Task: estimate the DFT-r2SCAN result for an In atom (bonded to 6 O; 3.55 Å from the defect) at interstitial H (charge -1; as H on metal; nearest metals Zn at 1.6 Å, Ga at 1.7 Å, Zn at 3.0 Å, Zn at 3.2 Å and Ga at 3.3 Å) in amorphous InGaZnO₄ (remark: such values missed their lab check, which had only other elements; a learned potential made the glass; usually not the lowest form at this charge).
Answer: C_Q(¹¹⁵In) 235 MHz and electric field gradient asymmetry parameter 0.77